gas-phase reaction ReF6 + H2O2 → Re(OOH)F5 + HF | transition-state theory with Eckart tunneling on ωB97M-V//ωB97X-D3(BJ) (remark: this method missed its lab check on rates; strong spin-orbit coupling is left out) | log10 of the bimolecular rate constant in cm³/(molecule·s) at 100 °C (high-pressure limit): -22.7 | log10 of the bimolecular rate constant in cm³/(molecule·s) at 200 °C (high-pressure limit): -20.9 | log10 of the bimolecular rate constant in cm³/(molecule·s) at 300 °C (high-pressure limit): -19.7 | log10 of the bimolecular rate constant in cm³/(molecule·s) at 400 °C (high-pressure limit): -18.8
reaction MoCp(CO)2(NO)* → MoCp(CO)(NO)* + CO* on Mo(321) precovered with 10.8 NH per nm², slab cell with a surface area of 1.67 nm² | RPBE//rev-vdW-DF2 (remark: the saddle has no imaginary mode on a rigid slab; an earlier saddle may be higher; it binds differently on the clean surface) | transition-state destabilization relative to the clean surface, both energies referenced to the gas (positive = less stable): 4.34 eV
monoclinic HfO2 (space group P21/c), Sc on Hf's site next to Ta on Hf's site, charge +1, spin 1/2, about C1 symmetry, nucleus: Ta with 7 O at 1.94 to 2.23 Å, part of the defect, 5.35 Å from the atom with the most spin | HSE06 | Voronoi spin population of the atom: 0.000 electrons
cubic InP (space group F-43m), defect pair of a substitutional Sn impurity at the In site and a P vacancy defect, charge 0, atom: In with 3 P at 2.59 to 2.71 Å and 1 In at 3.05 Å, 2.1 Å from the defect | r²SCAN (remark: the vacancy's electrons may be shared out unevenly) | ground-state q_Bader(In): 0.59 e | Bader charge difference Δq of In (defective minus pristine crystal): -0.23 e
bilayer of a-Al2O3 on top of a-In3GaZn2O8, added F atom (bonded to 1 Al at 1.73 Å; 0.3 Å into the amorphous Al2O3 from the interface) at an O vacancy with added H and F (charge +2; 1.5 Å into the amorphous Al2O3 from the interface) in a stack | PBEsol ΔSCF on HSE06 geometries (remark: atoms' shifts narrowly missed their lab check; one small model of the interface; includes a wider rearrangement of the stack) | core-level F 1s binding energy (on a scale that puts the mean O 1s line of the amorphous Al2O3 at 531 eV, calibrated to one measured line of each element): 685.36 eV
the aqueous cleavage of the Ge-Ge bond of Ge(OGeH3)2(GeH3)-GeH3 (a cluster model of germanium under its native oxide) by HF, 3 further explicit waters, etchant at 1 mol/L, associative path | ωB97M-V/SMD//B3LYP-D4 (remark: this method missed its lab check) | free energy of the pre-reaction complex with respect to the isolated reactants at 25 °C: 15.2 kJ mol⁻¹ | relative Gibbs free energy of TS1 (Ge-F bond forming and 2 H transfers, 25 °C, separated reactants set to zero): 69.3 kJ mol⁻¹ | ΔG of the first intermediate (adduct) vs. separated reactants at 25 °C: 59.5 kJ mol⁻¹ | second-intermediate free energy referenced to the free reactants (bond broken, entering group bonded to the centre, 25 °C): 110.5 kJ mol⁻¹ | Gibbs free energy of TS3 (H transfer) relative to the separated reactants at 25 °C: 111.2 kJ mol⁻¹ | ΔG(separated reactants → product complex) at 25 °C: -6.5 kJ mol⁻¹
bare Rh(111), Cl atom (bonded to 3 Rh of the surface; one of 2 alike) of reacted GaCl3 (split into ClGa (on Rh) and 2 × Cl (on Rh)), coverage 1.01 per nm² | r2SCAN+rVV10 (remark: other products may be lower) | shortest Cl(adsorbate)–Rh(surface) bond length: 2.41 Å | longest Cl–Rh(surf) bond length: 2.43 Å | vertical distance above the highest heavy atom of the adsorbate-free surface: 1.9 Å
gas-phase dissociative ionization e⁻ + Ti(OMe)4(NHMe2) → Ti(OMe)4⁺ + HNMe2 + 2 e⁻ | B2GP-PLYP-D3(BJ)//ωB97X-D3(BJ) (remark: not checked against measurements) | thermochemical onset at 0 K: 9.46 eV
In-Zn-O in the amorphous phase (In:Zn at. ratio 5:1), O atom (bonded to 3 In and 1 Zn; 3.11 Å from the defect) at interstitial H (charge -1; as H on metal; nearest metals In at 1.7 Å, In at 1.8 Å, In at 2.7 Å, Zn at 3.4 Å and Zn at 3.6 Å) | LAK on r2SCAN geometries (remark: such values missed their lab check; a learned potential made the glass; usually not the lowest form at this charge; the sign means little, as η is near 1) | nuclear quadrupole coupling constant C_Q of ¹⁷O: -1.14 MHz
TaN (space group P-62m), substitutional Ir impurity at the N site | optB86b-vdW on r2SCAN geometries (remark: not checked against measurements; may not be converged with the cell's size) | solution energy of Ir relative to bulk Ir and N2: 8.06 eV
reaction Co(tmeda)Cl2* → CoCl2* + tmeda* on Si-terminated CoSi2(111) precovered with 6.1 I per nm², 1.49 nm² cell, tmeda: tetramethylethylenediamine | harmonic transition-state theory on rev-vdW-DF2 (remark: this method missed its lab check on clean surfaces' barriers; the layer rearranges into a higher form than its reference, and a lower one may exist; the search may have missed a lower arrangement of the layer; getting through the layer probably has a higher barrier; may be too fast, as any rise to the separated fragments isn't counted) | log10 of the reactive uptake coefficient at 300 °C, excluding site blocking by the layer: -4.6
bare Pd(111) slab, intact adsorbed MeOH, surface coverage 0.95 nm⁻² | r2SCAN on r2SCAN+rVV10 geometries | surface work function in the presence of the adsorbate: 4.62 eV
ordered Mg0.25Zn0.75Se (space group P-43m), F at an interstitial site, alloy with ordered site occupancies | HSE06 | F–Mg nearest-neighbour bond length for charge +1: 1.93 Å
amorphous In-Zn oxide (In:Zn = 1:2), O atom (bonded to 3 In and 1 Zn; 3.92 Å from the defect) at an O vacancy (charge +2; the missing O was bonded to 4 Zn; nearest metals Zn at 2.0 Å, Zn at 2.1 Å, Zn at 2.3 Å, Zn at 2.5 Å and Zn at 3.5 Å) | r²SCAN (remark: such values missed their lab check; a learned potential made the glass; includes a lasting rearrangement of the glass) | nuclear quadrupole coupling constant C_Q of ¹⁷O: 1.75 MHz | quadrupolar asymmetry parameter η_Q: 0.81
the first intermediate in the aqueous cleavage of the Ge-Ge bond of Ge(OGeH3)(GeH3)2-GeH3 (a cluster model of germanium under its native oxide) by water, 3 further explicit waters, in pure water, associative path; at this point: adduct | B3LYP-D4/C-PCM | r(Ge–Ge_leaving): 2.600 Å
ordered AlSb0.5As0.5 (space group P-4m2), substitutional P impurity at the Sb site, ordered compound, μ_i set to the pure elements | HSE06 (remark: not checked against measurements) | defect formation energy at mid-gap: -0.87 eV | q minimizing the formation energy E_f(q) at E_F = E_g/2 above the VBM: 0.00 e | E_f(q = 0, E_F = E_VBM): -0.87 eV
GaN (P63mc) at a doping level of 1.2×10²¹ cm⁻³ (2.78% substitution of N by As), periodic neutral impurities, r2SCAN lattice of the undoped host, spin-orbit coupling neglected | LAK on r2SCAN geometries (remark: not checked against measurements) | number of itinerant carriers in the host bands per dopant: 0.00
aqueous cleavage of the Si-O bond of Si(CH3)2-O in the ring Si(CH3)2O(SiH2O) (a cluster model of a low-k organosilicate) by F⁻, extra explicit waters: 3, etchant: 1 M, mechanism: associative | PBE0-D3(BJ)/SMD//B3LYP-D4 (remark: this method missed its lab check) | activation free energy from the separated reactants to the first transition state (Si–F bond formation) at 25 °C: 40.3 kJ mol⁻¹ | Gibbs energy of the addition intermediate at 25 °C measured from the isolated reactants: 11.8 kJ mol⁻¹ | G_rel(TS2) at 25 °C (Si–O bond rupture, isolated reactants = 0): 16.2 kJ mol⁻¹ | ΔG(separated reactants → product complex) at 25 °C: -57.6 kJ mol⁻¹
Hf2Si2O5N2 in the amorphous state, reaction Si-N + HBr → Si-Br + H-N of one molecule with one Si-N bond, at one 1.75 Å bond picked for a low transition state and as typical, with the attacked Si bonded to 2 O and 2 N, and the leaving N to 3 Si at angles of 110° and 120° to the bond | transition-state theory on r2SCAN+rVV10 (remark: not checked against measurements; a learned potential made the glass; other bonds change too; may be several orders of magnitude too high; the search is unsure in glasses with a metal; includes the molecule's move from another atom, where it may react more easily; the attacked bond doesn't fully break; a higher saddle may lie on the way; no tunnelling or back reaction) | log10 rate coefficient (s⁻¹, molecule already at the bond, 25 °C): 7.1
initially clean SrO-terminated tetragonal SrTiO3(001) slab with 7.4 HBr per square nanometre adsorbed, 1.21 nm² slab cell | rev-vdW-DF2//r2SCAN+rVV10 (remark: a rebuilt layer, which a real surface needn't reach) | surface-modification-induced change in vacuum level relative to the electrostatic potential at the slab center: 3.65 eV
Ge_ad on free-standing ML 2H-MoSe2 | HSE06 (remark: not checked against measurements) | binding energy of the free neutral atom to the sheet (positive if bound): 0.87 eV
In2O3 in the amorphous state, O atom (bonded to 4 In at 2.13 to 2.23 Å), defect-free, melt-quenched sample 6 | HSE06 on r2SCAN geometries (remark: such values missed their lab check; a learned potential made the glass) | nuclear quadrupole coupling constant C_Q of ¹⁷O: -2.09 MHz
a Ge dangling bond (backed by two Si and one Ge) with added H near the interface of SiO2 on relaxed Si0.5Ge0.5(001), 0.6 Å into the Si0.5Ge0.5 from interface 2 | r²SCAN (remark: one site in one model; a lower structure may be missing; the same calculation in HSE06 missed its lab check) | E_B for H relative to H_i 8.6 Å into Si0.5Ge0.5 (E_F at Si0.5Ge0.5 VBM, E_B > 0 bound): 2.12 eV | binding energy (positive if bound) relative to interstitial H 8.6 Å into the Si0.5Ge0.5, Fermi level at mid-gap of Si0.5Ge0.5: 2.15 eV | binding energy (positive if bound) relative to interstitial H 8.6 Å into the Si0.5Ge0.5, Fermi level at the CBM of Si0.5Ge0.5: 1.55 eV
the reaction SiH3CH3* → SiH2CH3* + H* on Si-terminated C54-TiSi2(111) precovered with 1.7 C6H6 per nm², 1.82 nm² cell | harmonic transition-state theory on optB88-vdW//rev-vdW-DF2 (remark: the same calculation in rev-vdW-DF2 missed its lab check on clean surfaces' barriers; any barrier to entering the layer is left out) | log10 of the reactive uptake coefficient at 300 °C, excluding site blocking by the layer: -0.5